Simulation summary

Q: What does r2SCAN meta-GGA give for Ta3Rh5 [Cmmm] (-1.2% biaxial strain in the (010) plane)?
A: The mean density of states in a window of roughly ±0.2 eV centred on E<sub>F</sub> is 0.702 states/eV per atom, the strain energy is 5.565 meV/atom and the average in-plane normal stress (+ tensile, − compressive) is -4.848 GPa.